First-principles data

PBEsol run on α-Ti, (0001) in-plane biaxial strain of +1.6% (remark: without LO-TO splitting) finished: top zone-centre optical mode = 211 cm⁻¹
PBEsol run on ThGe2 (I4_1/amd) finished: V/N = 22 Å^3/atom
PET-OMat-S (machine-learned potential) run on Hf2VC3 (I4/mmm) finished: ΔHf = -0.7 eV per atom
PBE+D2 run on rutile FeF2 finished: largest atomic spin magnetic moment = 3.321 μB [lab value: ordered moment = 4 μB (for Fe, 23 K)]